Calculated properties

Within HSE06, GaIn2P3 in I-4m2 (at 1 GPa) is found to have a calculated minimum vertical band gap of 1.711 eV.

Ag2HgSiTe4 in I-42m was studied in r²SCAN, where its crystallographic density Dx equals 6.271 g cm⁻³, its avg. NN distance rNN equals 2.643 Å, its lattice parameter a equals 6.323 Å, its c-axis length equals 12.65 Å and its average distance from the Hg site to its 4 nearest neighbors equals 2.891 Å.

Within r²SCAN+rVV10, Zn4Cd3O7 in R3m is found to have a formation enthalpy of -1.41 eV/atom.

Within HSE06, Mg2CaAs2O8 in P-3 (on the lattice of CaMg2P2O8) is found to have a calculated minimum vertical band gap of 6.080 eV.